amorphous InGaZnO_x (In/Ga/Zn molar ratio 1/3/6), Zn atom (bonded to 4 O; 3.95 Å from the defect) at an O vacancy (charge 0; the missing O was bonded to 2 Ga and 1 Zn; nearest metals Ga at 1.3 Å, Ga at 1.7 Å, Zn at 2.3 Å, Ga at 3.1 Å and Zn at 3.1 Å) by r2SCAN (remark: such values missed their lab check; a learned potential made the glass) -> quadrupole coupling C_Q of ⁶⁷Zn 20.7 MHz, field-gradient asymmetry η 0.61
cleavage of the Si–H bond in the Si(SiH3)2(OH)–H cluster model of silicon by F⁻ in aqueous solution, 3 extra explicit H2O, [etchant] = 1 M, associative pathway by ωB97M-V/SMD//B3LYP-D4 (remark: this method missed its lab check) -> electronic energy of the reactant complex relative to the separated reactants -45.5 kJ/mol, electronic energy of the first transition state relative to the separated reactants (Si-F forms) -29.5 kJ/mol, electronic energy of the intermediate relative to the separated reactants (adduct) -39.8 kJ/mol, electronic energy of the second transition state relative to the separated reactants (Si-H breaks and 2 H transfers) 22.6 kJ/mol, electronic energy of the product complex relative to the separated reactants -80.1 kJ/mol
anti-aligned van der Waals bilayer of PtS2 with an AbC bottom layer and a CbA top layer, with -4% biaxial strain applied, stacking notation starts at the bottom, capitals mark anions by rev-vdW-DF2 (remark: not checked against measurements; sensitive to the choice of valence shells) -> energy relative to AbC AcB stacking 80.32 meV per unit cell, interlayer spacing between the facing atomic planes 3.666 Å
clean monoclinic HfO2(-111) substrate after Si2Cl6 adsorption, coverage 0.76 per nm², reacted: split into Si2Cl4 (on Hf and O) and 2 × Cl (on Hf), 2 Si-Cl bonds opened by r2SCAN+rVV10 (remark: not checked against measurements; other products may be lower) -> reactive adsorption energy from the gas (negative if exothermic) -4.22 eV
O(Hf)3 dangling-bond defect near the a-HfO2/ML-WS2 interface, 1.5 Å into the amorphous HfO2 from interface 2, Fermi level at the VBM of monolayer WS2, against H2 molecules by HSE06+D3(BJ) (remark: one site in one model; the defect moves or rebonds away from this site; not checked against measurements) -> formation energy from the H-passivated site (charge +1) 2.36 eV
clean (0001) facet of Ru, bis(cyclopentadienyl)ruthenium adsorbed on a full inhibitor layer of 3-hexyne (bound by hexyne → C6H9* + ½ H2; 3.2 per nm²), less one molecule per cell,, 1.57 nm² supercell by transition-state theory on optB88-vdW//r2SCAN+rVV10 (remark: not checked against measurements; with estimated vibrations) -> Arrhenius activation energy of molecular desorption (250 °C) 0.55 eV, log10 of the rate constant of molecular desorption in s⁻¹ (150 °C) 9.8, log10 of the rate constant of molecular desorption in s⁻¹ (250 °C) 11.0, log10 of the rate constant of molecular desorption in s⁻¹ (350 °C) 11.9
S vacancy filled by N2 in a freestanding 2H-MoS2 monolayer by rev-vdW-DF2 (remark: the same atoms are lower as another defect; a lower bound, as the guest's own compounds aren't counted; not checked against measurements) -> formation energy when neutral (Mo-rich, with N from N2 gas) 1.88 eV, formation energy when neutral (S-rich, with N from N2 gas) 3.22 eV
NiBi3 [Pnma], r2SCAN structure, axes b < a < c by HSE06 + Boltzmann transport with a constant relaxation time (remark: the same calculation in r2SCAN missed its lab check on Hall coefficients for a constant mean free path; without dispersion, so weakly bound layers or chains may lie too far apart; a component's sign depends on the scattering that is assumed; so anisotropic that a polycrystal's value can lie far from the mean) -> ordinary weak-field Hall coefficient at 295 K (negative if electron-like) (field along a) 3.31 ×10⁻¹⁰ m³/C, ordinary weak-field Hall coefficient at 295 K (negative if electron-like) (field along b) -4.38 ×10⁻¹⁰ m³/C, ordinary weak-field Hall coefficient at 295 K (negative if electron-like) (field along c) 3.95 ×10⁻¹⁰ m³/C, ordinary weak-field Hall coefficient at 295 K (negative if electron-like) (averaged over directions) 0.960 ×10⁻¹⁰ m³/C
CaCu2Si2 [I4/mmm] by r2SCAN (remark: not checked against measurements) -> ballistic conductance per area (across the (001) plane) 0.677 ×10¹⁵ S/m², ballistic conductance per area (across the (100) plane) 0.562 ×10¹⁵ S/m², ballistic conductance per area (across the (110) plane) 0.555 ×10¹⁵ S/m², ballistic conductance per area (across the (101) plane) 0.591 ×10¹⁵ S/m², ballistic conductance per area (across the (111) plane) 0.569 ×10¹⁵ S/m², ballistic conductance per area (mean over all planes) 0.610 ×10¹⁵ S/m²
bare Ge(100), with buckled dimers (p(2×2)), etch step (*Ge)2(*GeF)GeF → the surface without it + GeF2(g) (GeF2 leaving, with its neighbour's F; once the site has reacted with 1 F2), 1.28 nm² cell by r2SCAN+rVV10 (remark: this method missed its lab check on desorption; for the first to leave a perfect terrace) -> reaction energy (to the separated products) 3.29 eV, desorption energy of the gaseous product 1.11 eV
O vacancy near the interface of nitrided SiO2 on Si(001), 1.2 Å into the amorphous SiO2 from interface 1, total charge 0, reaction: Si-Si + H2 → Si-H + H-Si by HISS + transition-state theory with a kT/h prefactor (remark: one path at one site in one model; not checked against measurements) -> log10 of the zero-point-corrected forward rate per second (at 125 °C) -18.9, log10 of the zero-point-corrected forward rate per second (at 400 °C) -5.7, log10 of the zero-point-corrected reverse rate per second (at 125 °C) -16.5, log10 of the zero-point-corrected reverse rate per second (at 400 °C) -4.3
elementary step Hf(CH2)* + * → Hf* + CH2* on HfN(100) (Hf/N termination) by optB88-vdW//rev-vdW-DF2 (remark: this method puts whole depositions too far uphill; the program warned about an electronic state) -> reaction energy (each species adsorbed separately) 1.44 eV